First-principles data

Sc3InAlN5 (I4mm), (110) surface, 8.9 Å film by PET-MAD-S 1.6 (machine-learned potential) → specific surface energy 1.13 J/m2
zinc-blende AlAs (F-43m), (110) surface, 14.2 Å film by SCAN (remark: doubtful: it includes the strain energy of another functional's geometry) → specific surface energy 0.87 J/m2
SnGeSeTe(11-20) slab (R3m, No. 160), 4.2 Å thick film by revPBE (remark: doubtful: it includes the strain energy of another functional's geometry) → specific surface energy 0.15 J/m2
epsilon-Cu3Sn(100) slab (Pmmn, No. 59), 8.5 Å thick film by WC → specific surface energy 1.35 J/m2